CsH3P2O7·H2O [P-1] by r2SCAN -> stiffness coefficient c44 12.0 GPa, stiffness coefficient c55 6.5 GPa, stiffness coefficient c66 7.8 GPa, stiffness coefficient c14 -2.1 GPa, stiffness coefficient c15 -2.4 GPa, stiffness coefficient c16 3.7 GPa
ZrSnS2 [R-3m] by r2SCAN -> electronic density of states at the Fermi level N(E_F) 0.50 per eV per atom
La2TiPdAs2O2 [P-4m2] by HSE06 -> calculated band gap E_g 0.62 eV
Ba2NiAsN [P4/mmm] by r2SCAN -> electronic density of states at the Fermi level N(E_F) 0.32 per eV per atom
Li2MgSnCl6 [R3] by r2SCAN -> Li–Cl nearest-neighbor distance 2.46 Å, Mg–Cl nearest-neighbor distance 2.52 Å, Sn–Cl nearest-neighbor distance 2.80 Å
PdAs2O6 [Pmna] by r2SCAN -> number of electrons in occupied 2p states per O atom 4.9, occupied O 2p band center relative to the valence band maximum -3.96 eV
CsGa(SO4)2 [P-3] by r2SCAN shifted to the HSE06 gap -> photon energy hν at the 1 per micron onset of direct absorption 7.67 eV, calculated absorption onset relative to the band gap 0.63 eV, photon energy hν at the 10 per micron onset of direct absorption 8.07 eV, absorption coefficient at 589 nm from direct transitions 0.00 per μm, ideal solar cell efficiency for a 0.5 μm thick absorber with direct absorption only 0.0 %
Cu2ZnSiTe2Se2 [Fmm2] by r2SCAN -> stiffness coefficient c44 38.5 GPa, stiffness coefficient c55 40.0 GPa, stiffness coefficient c66 18.6 GPa
LiAc2TcO6 [P21/c] by r2SCAN shifted to the HSE06 gap -> photon energy hν at the 10 per micron onset of direct absorption 1.71 eV, ideal solar cell efficiency for a 0.5 μm thick absorber with direct absorption only 20.9 %
La2Pd2Ga3 [C2/m] by r2SCAN -> electronic density of states at the Fermi level N(E_F) 0.48 per eV per atom
Pt2FeGa [I4/mmm] by r2SCAN -> stiffness coefficient c11 279 GPa, stiffness coefficient c12 205 GPa, stiffness coefficient c13 155 GPa, stiffness coefficient c33 303 GPa, stiffness coefficient c44 70.6 GPa, stiffness coefficient c66 119 GPa
Fr2ZrBr6 [Fm-3m] by r2SCAN+rVV10 -> Zr–Br nearest-neighbor distance 2.64 Å, Fr–Br nearest-neighbor distance 3.85 Å